triclinic Ag$_{2}$PS$_{3}$ (P-1) / PET-MAD, harmonic (on a structure that the potential relaxed and DFT didn't) / lowest optical phonon at Γ (negative if imaginary) by a learned potential: 28 cm⁻¹ / highest phonon at Γ without the LO shift by a learned potential: 554 cm⁻¹ / lowest phonon among the waves that double the cell (negative if imaginary) by a learned potential: 17 cm⁻¹ / most imaginary phonon (negative, or 0 if there is none) by a learned potential: 0 cm⁻¹ / top of the phonon spectrum by a learned potential: 575 cm⁻¹ / mean phonon frequency by a learned potential: 205 cm⁻¹
tetragonal Sc$_{2}$TaGa$_{2}$ (I4$_{1}$/amd) / DFT-PBE / density: 6.88 g/cm³ / energy above competing phases: 19 meV/atom / cohesive energy: 4.79 eV/atom / states at Fermi level: 0.86 per eV per atom